First-principles data

According to DFT-PBEsol, BaCaV2O6 (barium calcium vanadium oxide) (P4/mmm, No. 123) (remark: doubtful: it includes the strain energy of another functional's geometry) has a formation energy of -3.03 eV per atom. According to DFT-PBE, AuGaSe2 (I-42m) has a formation energy of -0.05 eV per atom. At the DFT (r2SCAN) level, InGaO3 (indium gallium oxide) (C2/m, No. 12) shows a formation energy of -1.86 eV per atom. At the PET-MAD-S 1.6 (machine-learned potential) level, InGa2As2Sb (P3m1) shows a formation energy of -0.28 eV per atom. At the DFT (LDA) level, zinc-blende ZnSe (F-43m) (remark: doubtful: it includes the strain energy of another functional's geometry) shows a formation energy of -0.65 eV per atom. Measurements on it find a formation enthalpy of -163 kJ/mol, or -0.845 eV/atom (stilleite). According to rev-vdW-DF2, the La-Hg-Al compound LaHgAl3 (I4mm, No. 107) has a formation energy of -0.43 eV per atom. According to PBE+D3(BJ), Ca3AsBiO7 (I4mm) has a formation energy of -1.97 eV per atom. At the SevenNet-0 (machine-learned potential) level, TiVSi4 (titanium vanadium silicide) (Amm2, No. 38) shows a formation energy of -0.48 eV per atom. According to DFT-PBEsol, Lu2Si2O7 (P2_1/m, No. 11) has a formation energy of -3.25 eV per atom. According to DFT (r2SCAN), Hf2Zr2SnO10 (R-3m) (remark: doubtful: it includes the strain energy of another functional's geometry) has a formation energy of -3.28 eV per atom. According to DFT-PBEsol, IrCo2CuAl2 (P-4m2) has a formation energy of 0.12 eV per atom. According to SCAN, MgCdW2O6 (magnesium cadmium tungsten oxide) (Pmn2_1, No. 31) (remark: doubtful: it includes the strain energy of another functional's geometry) has a formation energy of -1.88 eV per atom. According to SevenNet-0 (machine-learned potential), Zn2Br3I (P-6m2, No. 187) has a formation energy of -0.72 eV per atom. According to SevenNet-0 (machine-learned potential), ZnPbSSe (R3m, No. 160) (remark: doubtful: it relaxed to a cell whose proportions differ from the given one's by over 8%) has a formation energy of -0.50 eV per atom. According to PW91, the Hf-In-Ga compound Hf3In2Ga3 (P-6m2, No. 187) has a formation energy of -0.20 eV per atom. At the WC level, ZrTi2NbSi8 (zirconium titanium niobium silicide) (Pmm2, No. 25) (remark: doubtful: it includes the strain energy of another functional's geometry) shows a formation energy of -0.61 eV per atom. At the DFT (r2SCAN) level, Sn3SiO8 (P3m1, No. 156) (remark: doubtful: it includes the strain energy of another functional's geometry) shows a formation energy of -1.74 eV per atom. At the DFT-PBE level, the Pt-Au compound PtAu (Imma, No. 74) (remark: doubtful: it includes the strain energy of another functional's geometry) shows a formation energy of 0.07 eV per atom. At the DFT-PBE level, Pd4SiGe3 (Pm, No. 6) (remark: doubtful: it includes the strain energy of another functional's geometry) shows a formation energy of -0.45 eV per atom. According to DFT (LDA), Sc2Ge2Te5 (P3m1, No. 156) (P3m1 site ordering, fraction of unlike pairs = 36%) (remark: doubtful: it includes the strain energy of another functional's geometry) has a formation energy of -0.66 eV per atom. At the PBE+D3(BJ) level, CaHg2P2 (calcium mercury phosphide) (I4/mmm, No. 139) shows a formation energy of -0.27 eV per atom. At the PET-OMat-S+D3(BJ) (machine-learned potential) level, Bi5SbSe2Te7 (P3m1, No. 156) shows a formation energy of -0.24 eV per atom. According to DFT-PBE, the Ta-Cu compound TaCu (Pm-3m, No. 221) (initialized in the CsCl-type phase) has a formation energy of 0.20 eV per atom. According to r²SCAN+rVV10, LaOBiSe2 (P4/nmm, No. 129) has a formation energy of -1.94 eV per atom.